chalcopyrite BeGeP2 by derived from HSE06, and from the study of doping limits (r²SCAN, against HSE06's band edges) → energy difference between the n-type and p-type doping limits 1.97 eV
CsAlTe2 (I4/mcm), (100) surface by r²SCAN+rVV10 → surface energy γ 0.29 J m⁻²
BiO19Ta7 (P-6c2) by DFT (r2SCAN) → net magnetization 0.00 μ_B/atom
AgSc4Zn3 (P4/mmm), neutral missing scandium atom, Sc-rich by DFT (r2SCAN) → formation energy E_f 2.20 eV
P2PtSi3 (P1) by hybrid DFT (HSE06) → theoretical lowest direct bandgap 1.71 eV
C2Ta2V (R-3m), pair: Ta V by a learned potential, in random cells that it relaxed and DFT didn't → ordering energy ΔE_ord from a machine-learned interatomic potential, in cells optimised with that potential and not with DFT -13 meV per atom
(0001)-oriented rhombohedral aluminium carbide surface (R-3m) by HSE06, as a correction to r²SCAN+rVV10 → ionization energy of the lowest-energy surface (HSE06) 4.46 eV, EA (HSE06) 2.30 eV
Ge17N18SbZr36 (P-6m2) by DFT (r2SCAN) → mean atomic volume 15.9 A^3/atom